Computed values

compound	space group	system	method	result	expt.
ZnAs<sub>2</sub>O<sub>4</sub>	P2<sub>1</sub>/c	-	HSE06	calculated band gap 4.9 eV	-
Pt<sub>11</sub>TiS<sub>24</sub>	R-3	-	rev-vdW-DF2	magnetic moment 0.0 μB per atom	-
RhSi	P21/c	-	r²SCAN	formation energy -0.8 eV per atom	RhSi (P213): formation enthalpy = -122.17 kJ/mol
Cs<sub>2</sub>HfF<sub>6</sub>	P-3m1	-	HSE06	calculated band gap 9.6 eV	-
Zn<sub>2</sub>OS	I-42d	-	r²SCAN	electronic permittivity by r2SCAN 5.16	-
(151) FePt<sub>5</sub> surface	Cmmm	-	r²SCAN	work function 5.3 eV	-
Hf<sub>2</sub>Zr<sub>2</sub>N<sub>3</sub>	R-3m	neutral N-site vacancy, N-rich regime	r²SCAN	formation energy 3.7 eV	-
Ag<sub>16</sub>Cd<sub>7</sub>Ge<sub>8</sub>MoTe<sub>8</sub>Se<sub>24</sub>	Cm	-	r2SCAN+rVV10	calculated band gap 0.0 eV	-